Calculated properties

| Crystal | Space group | System | Theory | Remark | Result |
|---|---|---|---|---|---|
| Na8CeSi6O18 | R-3m, No. 166 | negative charge carriers (e⁻) | r2SCAN + spin-orbit coupling | The electrons are so heavy that they may hop rather than move in bands, which the calculation assumes | Seebeck coefficient at 300 K and a carrier concentration of 1e+18 cm⁻³ -728 μV K⁻¹; Seebeck coefficient at 300 K and a carrier concentration of 1e+19 cm⁻³ -530 μV K⁻¹; Seebeck coefficient at 300 K and a carrier concentration of 1e+20 cm⁻³ -330 μV K⁻¹; Seebeck coefficient at 300 K and a carrier concentration of 1e+21 cm⁻³ -113 μV K⁻¹ |
| Na5GaGe2 | P2_1/m, No. 11 | negative charge carriers (e⁻) | HSE06 + spin-orbit coupling | - | Seebeck coefficient at 300 K and a carrier concentration of 1e+18 cm⁻³ -234 μV K⁻¹; Seebeck coefficient at 300 K and a carrier concentration of 1e+19 cm⁻³ -95 μV K⁻¹; Seebeck coefficient at 300 K and a carrier concentration of 1e+20 cm⁻³ -45 μV K⁻¹ |
| Cu2ZnSiTe2Se2 | Fmm2 | holes | HSE06 + spin-orbit coupling | - | Seebeck coefficient at 300 K and a carrier concentration of 1e+18 cm⁻³ 399 μV K⁻¹; Seebeck coefficient at 300 K and a carrier concentration of 1e+19 cm⁻³ 218 μV K⁻¹; Seebeck coefficient at 300 K and a carrier concentration of 1e+20 cm⁻³ 99 μV K⁻¹; Seebeck coefficient at 300 K and a carrier concentration of 1e+21 cm⁻³ 58 μV K⁻¹ |
| NbSiAs | P4/nmm | electrons | HSE06 + spin-orbit coupling | - | Seebeck coefficient at 300 K and a carrier concentration of 1e+18 cm⁻³ 2 μV K⁻¹; Seebeck coefficient at 300 K and a carrier concentration of 1e+19 cm⁻³ 2 μV K⁻¹; Seebeck coefficient at 300 K and a carrier concentration of 1e+20 cm⁻³ -3 μV K⁻¹; Seebeck coefficient at 300 K and a carrier concentration of 1e+21 cm⁻³ -31 μV K⁻¹ |
| RhB | P63/mmc | electrons | HSE06 + spin-orbit coupling | - | Seebeck coefficient at 300 K and a carrier concentration of 1e+18 cm⁻³ 0 μV K⁻¹; Seebeck coefficient at 300 K and a carrier concentration of 1e+19 cm⁻³ 0 μV K⁻¹; Seebeck coefficient at 300 K and a carrier concentration of 1e+20 cm⁻³ 0 μV K⁻¹; Seebeck coefficient at 300 K and a carrier concentration of 1e+21 cm⁻³ 0 μV K⁻¹ |
| Rb2GeSe3 | C2/m, No. 12 | hole-type charge carriers | r2SCAN + spin-orbit coupling | - | Seebeck coefficient at 300 K and a carrier concentration of 1e+18 cm⁻³ 634 μV K⁻¹; Seebeck coefficient at 300 K and a carrier concentration of 1e+19 cm⁻³ 437 μV K⁻¹; Seebeck coefficient at 300 K and a carrier concentration of 1e+20 cm⁻³ 251 μV K⁻¹; Seebeck coefficient at 300 K and a carrier concentration of 1e+21 cm⁻³ 104 μV K⁻¹ |
| Li4WO5 | P-1, No. 2 | hole-type charge carriers | HSE06 + spin-orbit coupling | - | Seebeck coefficient at 300 K and a carrier concentration of 1e+18 cm⁻³ 764 μV K⁻¹; Seebeck coefficient at 300 K and a carrier concentration of 1e+19 cm⁻³ 566 μV K⁻¹; Seebeck coefficient at 300 K and a carrier concentration of 1e+20 cm⁻³ 368 μV K⁻¹; Seebeck coefficient at 300 K and a carrier concentration of 1e+21 cm⁻³ 175 μV K⁻¹ |
| TbIr3B2 | P6/mmm, No. 191 | negative charge carriers (e⁻) | HSE06 | - | Seebeck coefficient at 300 K and a carrier concentration of 1e+18 cm⁻³ -5 μV K⁻¹; Seebeck coefficient at 300 K and a carrier concentration of 1e+19 cm⁻³ -5 μV K⁻¹; Seebeck coefficient at 300 K and a carrier concentration of 1e+20 cm⁻³ -5 μV K⁻¹; Seebeck coefficient at 300 K and a carrier concentration of 1e+21 cm⁻³ -6 μV K⁻¹ |
| La2TeO6 | P212121 | electrons | r2SCAN + spin-orbit coupling | - | Seebeck coefficient at 300 K and a carrier concentration of 1e+18 cm⁻³ -447 μV K⁻¹; Seebeck coefficient at 300 K and a carrier concentration of 1e+19 cm⁻³ -254 μV K⁻¹; Seebeck coefficient at 300 K and a carrier concentration of 1e+20 cm⁻³ -94 μV K⁻¹; Seebeck coefficient at 300 K and a carrier concentration of 1e+21 cm⁻³ -13 μV K⁻¹ |
| Sb2OSe2 | C2/m, No. 12 | hole-type charge carriers | HSE06 + spin-orbit coupling | - | Seebeck coefficient at 300 K and a carrier concentration of 1e+18 cm⁻³ 670 μV K⁻¹; Seebeck coefficient at 300 K and a carrier concentration of 1e+19 cm⁻³ 472 μV K⁻¹; Seebeck coefficient at 300 K and a carrier concentration of 1e+20 cm⁻³ 277 μV K⁻¹; Seebeck coefficient at 300 K and a carrier concentration of 1e+21 cm⁻³ 103 μV K⁻¹ |
| SrAgTeF | P4/nmm, No. 129 | negative charge carriers (e⁻) | r2SCAN + spin-orbit coupling | - | Seebeck coefficient at 300 K and a carrier concentration of 1e+18 cm⁻³ -323 μV K⁻¹; Seebeck coefficient at 300 K and a carrier concentration of 1e+19 cm⁻³ -144 μV K⁻¹; Seebeck coefficient at 300 K and a carrier concentration of 1e+20 cm⁻³ -40 μV K⁻¹ |
| Bi2PdO4 | P4/ncc | electrons | r2SCAN + spin-orbit coupling | The undoped crystal's own electrons and holes change the coefficient by 10 μV/K or more up to 10¹⁹ per cm³ at 300 K, up to 10²⁰ at 600 K and up to 10²⁰ at 900 K, and the second set's often at heavier doping and lower temperature too. Those values, of which some even have their sign reversed, hang on the gap, and on giving electrons and holes the same relaxation time. r2SCAN usually makes a gap too narrow. HSE06 gives these bands a gap of 1.43 eV | Seebeck coefficient at 300 K and a carrier concentration of 1e+18 cm⁻³ -175 μV K⁻¹; Seebeck coefficient at 300 K and a carrier concentration of 1e+19 cm⁻³ -312 μV K⁻¹; Seebeck coefficient at 300 K and a carrier concentration of 1e+20 cm⁻³ -144 μV K⁻¹; Seebeck coefficient at 300 K and a carrier concentration of 1e+21 cm⁻³ -40 μV K⁻¹ |